First-principles data

Crystal, Symmetry, System, Method, Remark, Maximum zone-center phonon frequency (no LO-TO splitting) [cm-1]
MgZnSeS, P1, +2.4% (001) biaxial strain, DFT-PBEsol, without LO-TO splitting, 340
Mg3Zn4O7, R3m, "+3% biaxial strain in the (0001) plane, other dimensions held", DFT-r2SCAN, without LO-TO splitting, 631